Formula & Space group & System & Theory & Remark & Result \\
\hline
BaFe2Se4 & I4/m & (101) surface, 8.6 Å film & r²SCAN & not the ground state; doubtful & surface energy 0.68 J/m2 \\
Ba4PbAt4 & - & (001)-oriented slab, ca. 11 Å thick, in the ordered crystal's own setting & WC & - & electron affinity 2.87 eV \\
NiAs-type AlAs & P63/mmc & Zr substituting for Al, 1 in 18 & OFR2 & doubtful: it includes the strain energy of another functional's geometry & substitution energy -1.46 eV \\
Pd3Au4Cu & C2/m & - & r²SCAN & doubtful: the average over energy may be far from the value at the Fermi level itself, and can even change the other way & density of states within about 0.4 eV of the Fermi level 0.457 states/eV per atom \\
HfCo8 & I4/mmm & - & PBEsol & - & lattice constant a 7.573 Å; lattice constant c 3.568 Å \\
Co2Pt & - & (001)-oriented slab, approximately 11 Å thick & WC & - & calculated band gap 0.00 eV \\
HfPtGe(10-10) slab & P-62m & 11.6 Å thick film & r²SCAN-L & - & work function 3.79 eV \\
SrHfO3 & Cmcm & substitutional erbium impurity at the strontium site (8-fold site), 1 out of 8 & r²SCAN & doubtful & net spin moment of the cell 2.444 μB; largest spin moment on one atom 2.434 μB \\
SnSSe & C2/c & sheet, 1 layer & mBEEF & doubtful & mean electron mass 0.38 m_e \\
Cd5STe4 & I-4m2 & - & HSE12s & - & calculated smallest direct gap 1.487 eV \\
LaRhSi2(010) slab & P2_1/m & 8.2 Å thick film & r²SCAN+SOC & - & work function 3.64 eV \\
Hf3SiO8 & Immm & - & SevenNet-l3i5 (machine-learned potential) & - & energy of mixing from HfO2 and SiO2 in the P42/mnm structure 94.59 meV/atom \\
Co2PtNi3Al6(100) slab & P2/m & 12.2 Å thick film & PBEsol & - & surface energy 1.93 J/m2 \\
PdNiIn2 & Fm-3m & - & MACE-MPA-0 (machine-learned potential) & - & shear modulus (Hill average) 27.31 GPa; Young's modulus (Hill average) 75.99 GPa; elastic constant C11 132.3 GPa; elastic constant C12 108.2 GPa; elastic constant C44 46.76 GPa; Poisson's ratio (Hill average) 0.391 \\
WRhNi4 & F-43m & - & PBEsol+DMFT & - & largest lasting moment of a d shell in the paramagnet 0.133 μB; largest instantaneous moment of a d shell 1.237 μB; mass enhancement of the quasiparticles 1.489 \\
Sc3Ag2Ga4(001) slab & C2/m & 14.5 Å thick film & r²SCAN+rVV10 & - & work function 4.17 eV \\
HgGa4Sb4Se & R3m & substitutional germanium impurity at the gallium site (site 4 of 4), 1 out of 16 & r²SCAN & - & substitution energy 1.20 eV \\
Rh4NiZnIn2 & P4/mmm & neutral indium vacancy (site 1 of 2), 32-atom simulation cell & r²SCAN+rVV10 & - & density of states within about 0.4 eV of the Fermi level 0.579 states/eV per atom; spin polarisation near the Fermi level -29.89 %; net spin moment of the cell 9.385 μB; largest spin moment on one atom 1.161 μB \\
Mn2Fe3Pd(010) slab & C2/m & 7.0 Å thick film & PBEsol & doubtful & work function 4.47 eV \\
Co7Pd4Ni3 & P3m1 & - & LDA & doubtful: it includes the strain energy of another functional's geometry & energy of formation 0.11 eV/atom \\
HfNi2Te3(110) slab & C2/m & 11.2 Å thick film & PBEsol & - & surface energy 0.56 J/m2 \\
Sr2MgZn & Fm-3m & - & PBEsol & - & energy of formation -0.06 eV/atom \\
BiTe2 & C2/m & sheet, 1 layer & r²SCAN+rVV10 & - & ionization energy 5.10 eV \\
Cs2RbKCd4P4 & C2/m & - & HSE06 & - & energy of mixing from CsKCd2P2 and CsRbCd2P2 in the P-3m1 structure 1.883 meV/atom \\